Simulation summary

* substitutional Ag at a lattice site 2.3 Å below the stepped Mo(321) surface: r2SCAN+rVV10 on rescaled rev-vdW-DF2 geometries (remark: the same calculation in rev-vdW-DF2 missed its lab check on pure metals) formation energy of substitutional Ag on the Mo site (referenced to the elemental solids) 2.31 eV, solute segregation energy (zero at the corresponding site 4.0 Å deep, negative where this site is more stable) 0.32 eV
* In incorporated at one Si lattice site in the surface plane of NiSi(111) with mixed Ni–Si termination, indices refer to a cell with b < a < c: BEEF-vdW on rescaled rev-vdW-DF2 geometries (remark: the same calculation in rev-vdW-DF2 missed its lab check on pure metals) substitutional incorporation energy (In source: gaseous InH3 minus 3/2 H2, Si sink: crystalline Si) -2.06 eV, solute segregation energy (zero at the corresponding site 4.9 Å deep, negative where this site is more stable) -1.35 eV
* substitutional Br at a site 3.7 Å below the Rh(100) surface: rev-vdW-DF2 (remark: this method missed its lab check on pure metals) substitution energy of Br for Rh (Br referenced to gas-phase HBr minus ½ H2, Rh to solid Rh) 3.01 eV
* Zn in place of one Si atom in the top plane of the Si-terminated TaSi2(10-12) surface: RPBE on rescaled rev-vdW-DF2 geometries (remark: the same calculation in rev-vdW-DF2 missed its lab check on pure metals) formation energy of substitutional Zn on the Si site (referenced to the elemental solids) 1.04 eV, solute segregation energy (zero at the corresponding site 4.2 Å deep, negative where this site is more stable) -0.01 eV